First-principles data

Formula & Space group & Case & Theory & Remark & Highest zone-center phonon [cm-1] \\
\hline
C$_{14}$H$_{12}$N$_{2}$S$_{4}$ & P-1 & under 8 GPa pressure & r2SCAN+D3(BJ) & without LO-TO splitting & 3268 \\
HgPb$_{4}$S$_{3}$Se$_{2}$ & I4/mmm & - & PBEsol & without LO-TO splitting & 281 \\
Zr$_{2}$MnIr$_{2}$RuAl$_{2}$ & P-4m2 & - & HSE06 & doubtful; without LO-TO splitting & 336 \\
Cs2PdNiH6 & P-3m1 & - & PBEsol & without LO-TO splitting & 1511 \\
PbHg$_{3}$S$_{4}$ & P-43m & - & PBEsol & without LO-TO splitting & 263 \\
NaLiGeTeO$_{6}$ & R3 & - & SevenNet-l3i5 (machine-learned potential) & without LO-TO splitting & 670 \\
KLiCdSe$_{2}$ & C2/m & - & SevenNet-0 (machine-learned potential) & without LO-TO splitting & 297 \\
Sb$_{2}$B$_{3}$N$_{5}$ & I-4m2 & - & MACE-MPA-0 (machine-learned potential) & without LO-TO splitting & 981 \\